Computed values

| Compound | System | Theory | Remark | Result |
|---|---|---|---|---|
| Ru (0001), bare | reaction [C5H6O2]H* + Hf(MeCp)2Me(OMe) → [C5H6O2]Hf(MeCp)2(OMe)* + CH4 (Hf(MeCp)2Me(OMe) = methoxo(methyl)bis(methylcyclopentadienyl)hafnium) at a full inhibitor layer of acetylacetone (enol) (bound by Hacac → C5H7O2* + ½ H2; 2.5 per nm²), less one molecule per cell,, 1.57 nm² supercell | optB88-vdW//r2SCAN+rVV10 | not checked against measurements | transition-state energy (relative to the separated reactants) 0.31 eV; activation barrier (from the adsorbed state) 1.57 eV; reaction energy (from the separated reactants to the adsorbed products) -2.30 eV; reaction energy (from the separated reactants to the separated products) -2.07 eV |
| rock salt AlN with Li on 16.7% of the cation sites and V on 16.7% of the cation sites | stress-free, one quasi-random Al32Li8V8N48 cell | DFT (LDA) | the same calculation in r2SCAN+rVV10 missed its lab check; a structure wasn't relaxed in its final electronic state; a structure has almost no gap, so the k-mesh may be too coarse; sensitive to the k-mesh or electronic state | energy relative to the wurtzite phase -97.7 meV per formula unit |
| single Mo adatom on Mo(110) with a 3:1 Mo:Si mixed surface layer | - | r2SCAN+rVV10 | this method missed its lab check on metal adatoms; the added element's arrangement is assumed | adsorption energy from the free atom (negative if bound) -4.439 eV |
| monoclinic HfO₂(001) after fluorination, with 7.6 F atoms/nm² in bridge sites | surface Hf atom (bonded to 4 O and 2 F, and to Cl of the adsorbate; 1.0 Å below the adsorbate-free surface's top heavy atom) beside intact adsorbed MoO2Cl2, surface coverage 0.95 nm⁻² | r2SCAN+rVV10 | one of several forms of this termination; the surface is metastable, as it has a lower form; partly dissociated, with a bond stretched by over 18% | shortest bond length Hf-O 2.00 Å; longest bond length Hf-O 2.26 Å; shortest bond length Hf-F 2.07 Å; longest bond length Hf-F 2.17 Å; bond length Hf-Cl (to the adsorbate) 2.58 Å |
| low-density amorphous structure of InGaZnO₄ at 5.24 grams per cubic centimetre | O atom (bonded to 2 In and 1 Ga at 1.84 to 2.12 Å), undefected host, quenched structure no. 1 | HSE06 on r2SCAN geometries | such values missed their lab check; a learned potential made the glass | quadrupole coupling C_Q of ¹⁷O 4.73 MHz |
| 3C-silicon carbide | Mg at an interstitial site (Mgᵢ), q = +2 | DFT-HSE06 | - | distance from Mg to C (the 4 nearest C) 1.94 Å; stretching force constant between Mg and C (the 4 nearest C) 12.6 eV/Å²; distance from Mg to Si (the 6 nearest Si) 2.34 Å; stretching force constant between Mg and Si (the 6 nearest Si) 9.5 eV/Å² |
| bare β-Si3N4(0001) | Cl atom (bonded to Si of the surface; one of 3 alike) of reacted AlCl3 (split into Al (on N) and 3 × Cl (on Si)), coverage 0.67 per nm² | HSE06 ΔSCF on r2SCAN+rVV10 geometries | not checked against measurements; the surface is metastable, as it has a lower form; other products may be lower | core-level Cl 2p3/2 binding-energy shift (relative to Cl bonded to Al in gaseous AlCl3) -1.36 eV |
| freestanding (0001)-oriented α-Al₂O₃ (corundum structure, R3̄c) film 12 cation layers thick | pristine surface, indexed using lattice parameters 4.8, 4.8 and 13.0 Å | r2SCAN+rVV10 | the same calculation in HSE06 missed its lab check; the k-mesh can miss a band edge | ionisation energy (from the bulk band edge, mean of both faces) 6.73 eV |
| amorphous Ga-Zn-O with Ga:Zn = 2:1 | Zn atom (neighbours O at 1.96, 1.99, 1.99 and 2.06 Å; nearest metal Ga at 2.82 Å; 4.5 Å from the defect) at an O vacancy (charge +1; the missing O was bonded to 1 Ga and 2 Zn; nearest metals Zn at 1.5 Å, Ga at 2.0 Å, Zn at 2.8 Å, Ga at 3.0 Å and Zn at 3.1 Å) | LAK on r2SCAN geometries | not checked against measurements; a learned potential made the glass; the isotropic part lacks core polarization; this form is never the stable one in HSE06 | isotropic ⁶⁷Zn hyperfine coupling 10.6 MHz; principal ⁶⁷Zn hyperfine value (smallest in size) 10.0 MHz; principal ⁶⁷Zn hyperfine value (middle in size) 10.1 MHz; principal ⁶⁷Zn hyperfine value (largest in size) 11.8 MHz |
| polar orthorhombic (Pca21) ZrO2 with Ba on 3.12% of the cation sites and compensating vacancies on 1.56% of the O sites | (001) film at -2% biaxial strain, one quasi-random Zr31BaO63 cell, uniform polarization reversal with oxygen crossing the cation planes, through Pbcm | r2SCAN+rVV10 | not checked against measurements | switching barrier 110.7 meV per formula unit; energy of the reversed state relative to the start, with the dopants left in place -0.1 meV per formula unit; spontaneous polarization (half the charge switched along c) 60.9 μC/cm² |
| gas-phase ion-pair formation e⁻ + ZnEtI → ZnEt⁺ + I⁻ + e⁻ | - | PBE0-D3(BJ)//ωB97X-D3(BJ) | not checked against measurements | thermochemical threshold energy at 0 K 7.44 eV |
| first intermediate in the aqueous cleavage of the Si-O bond of Si(CH2Cl)(OH)2-OSiH3 (a cluster model of a low-k film or a silane's monolayer) by HF with H3O⁺ | 3 further explicit waters, etchant at 1 mol/L, its parts already together, associative path; at this point: adduct | B3LYP-D4/C-PCM | - | Si-O distance (bond to the leaving group) 1.649 Å; Si-F distance (new bond) 1.704 Å; angle between the new bond and the bond to the leaving group 94 degrees |